Computed values

According to r2SCAN+rVV10, SnCs$_2$Se$_3$ (space group C2/m) (remark: without LO-TO splitting) has a highest optical phonon frequency at Γ of 269 cm⁻¹.
At the PBEsol level, Ca$_3$LaB$_3$O$_9$ (space group Amm2) shows a ρ of 3.60 g cm⁻³.